DFT results

## clean Rh(111), reaction MoF6 → MoF5* + F* (dissociative adsorption), 0.99 nm² supercell
r²SCAN+rVV10 results
remark: r2SCAN+rVV10's magnetism here may be an artefact
QTAIM (Bader) charge of the reacting Mo atom at the transition state: 2.51 e
QTAIM (Bader) charge of the reacting F atom at the transition state: -0.65 e

## monolayer MoS2, with one top S in 16 missing, etch step HBr(g) → Br (on 1 Mo) + H (on 2 Mo) (HBr splitting its H-Br bond, starting over Mo and S), 1.40 nm² supercell
r²SCAN+rVV10 results
TS Bader partial charge on the reacting Mo atom: 1.26 e
TS Bader partial charge on the reacting S atom: -0.65 e
TS Bader partial charge on the reacting Br atom: -0.44 e
TS Bader partial charge on the reacting H atom: -0.23 e

## clean W(110), reaction MoCl5 → MoCl4* + Cl* at a full inhibitor layer of butanethiol (bound by BuSH → C4H9* + S* + ½ H2; 2.7 per nm²), surface cell area 1.48 nm²
r²SCAN+rVV10 results
remark: the inhibitors move aside, over an unknown barrier
partial charge of the reacting Mo atom at the transition state from Bader analysis: 1.11 e
partial charge of the reacting Cl atom at the transition state from Bader analysis: -0.60 e

## clean Mo(110), reaction Zr(NMe2)4 → Zr(NMe2)3* + NMe2* (Zr(NMe2)4 = tetrakis(dimethylamido)zirconium), surface cell area 1.12 nm²
r²SCAN+rVV10 results
partial charge of the reacting Mo atom at the transition state from Bader analysis: 0.30 e
partial charge of the reacting Zr atom at the transition state from Bader analysis: 1.95 e
partial charge of the reacting N atom at the transition state from Bader analysis: -1.18 e